Simulation summary

Q: What does the study of doping limits (r²SCAN, against HSE06's band edges) give for Cu2Nb8O21 (space group C2/m, monoclinic)?
A: The CBM energy minus n-type Fermi-level pinning energy is 1.697 eV.